| compound | system | method | remark | result |
|---|---|---|---|---|
| 4H-carborundum | Au_i defect, 4H host, defect of charge -1 at the Si site having 4 C atoms between 1.88 and 1.89 Å away | r2SCAN meta-GGA | such values missed their lab check; the frozen core may make Si's shifts 10 to 20% too large | initial-state ΔBE(Si 2p) vs. defect-free crystal (single atom at r = 1.1 Å from defect center) -0.48 eV; mean Si 2p BE shift vs. defect-free bulk in the initial-state approximation (2 atoms 2.8 Å from the defect centre, lower-valued of 2 groups at this distance) -0.30 eV; silicon 2p initial-state chemical shift in binding energy, referenced to the perfect lattice and averaged over the 2 atoms in the higher-valued of 2 distinct sets lying 2.8 Å from the centre of the defect 0.14 eV; initial-state ΔBE(Si 2p) vs. defect-free crystal (single atom at r = 3.3 Å from defect center) -0.75 eV; initial-state Si 2p BE shift vs. pristine bulk (one atom at 3.6 Å from the defect center, lower-valued of 2 distinct environments there) -0.53 eV; initial-state Si 2p core-level binding energy shift relative to the pristine crystal for an atom 3.6 Å from the defect center (higher value of 2 inequivalent site types at that distance) -0.13 eV |
| elemental silicon | Ga_Si-Au_Si, q = -2 | r2SCAN meta-GGA | such values missed their lab check; one k-point can split like atoms by about 0.3 eV; the frozen core may make Si's shifts 10 to 20% too large | initial-state Si 2p core-level shift (CLS) in binding energy vs. pristine bulk, mean over 3 atoms 4.9 Å from the defect centre -0.36 eV |